Calculated properties

Cu2YMg4 (R-3m), (10-11) facet, 4.1 Å film by DFT-LDA → density of states within about 0.2 eV of the Fermi energy 0.689 states/eV per atom
Pt3Zn2, (0001) film, about 11 Å thick ({111} on the underlying cubic axes), with Ni for the outermost Pt by HSE06 hybrid DFT → density of states within about 0.2 eV of the Fermi energy 0.448 states/eV per atom
Zr2ZnC, (001) film, about 9 Å thick (on the ordered crystal's own axes) by SG4 → density of states within about 0.2 eV of the Fermi energy 0.657 states/eV per atom
InFe2Hf3 (P4/mmm), (101) facet, 11.7 Å film by r2SCAN+rVV10 → density of states within about 0.2 eV of the Fermi energy 0.664 states/eV per atom
CuFe2Zr3 (P4/mmm), (110) facet, 8.8 Å film by HSE06 hybrid DFT → density of states within about 0.2 eV of the Fermi energy 0.560 states/eV per atom
ScTe3 (Cmcm), 2D sheet, 2 layers by r2SCAN+D3(BJ) → density of states within about 0.2 eV of the Fermi energy 0.218 states/eV per atom
TeSe (P2_12_12_1), (010) facet, 13.1 Å film by PBEsol+D3(BJ) (remark: doubtful) → density of states within about 0.2 eV of the Fermi energy 0.303 states/eV per atom
In3Te (Pnma), (001) facet, 9.7 Å film by BEEF-vdW (remark: doubtful) → density of states within about 0.2 eV of the Fermi energy 0.405 states/eV per atom
Ni4Ir (I4/m) by DFT (PBEsol) → density of states within about 0.2 eV of the Fermi energy 1.725 states/eV per atom, spin polarization near the Fermi level 0.16 %, G_Hill 112.2 GPa, Young's modulus E in the Hill approximation 293.1 GPa, elastic constant C11 371.6 GPa, elastic constant C12 185.3 GPa
SnLaSe (P4/nmm) by DFT-LDA → density of states within about 0.2 eV of the Fermi energy 0.501 states/eV per atom
PtNiGa (C2/m), (110) surface, 10.2 Å film by HSE06 hybrid DFT → density of states within about 0.2 eV of the Fermi energy 0.353 states/eV per atom
Pt3Ca4 (R-3m), (10-11) facet, 12.4 Å film by r2SCAN meta-GGA → density of states within about 0.2 eV of the Fermi energy 0.423 states/eV per atom
AgAuPt2Sc4 (R-3m) by r2SCAN+SOC → density of states within about 0.2 eV of the Fermi energy 0.586 states/eV per atom
AlRu3Ta2 (P4/mmm), (110) facet, 8.8 Å film by BEEF-vdW (remark: doubtful) → density of states within about 0.2 eV of the Fermi energy 0.490 states/eV per atom
W5Nb2 (R-3m), (0001) facet, 12.9 Å film by r2SCAN meta-GGA → density of states within about 0.2 eV of the Fermi energy 0.633 states/eV per atom
Au4VHf (P4/mmm), (101) facet, 6.4 Å film by DFT (PBEsol) → density of states within about 0.2 eV of the Fermi energy 0.665 states/eV per atom, maximum site-projected spin moment 0.000 μB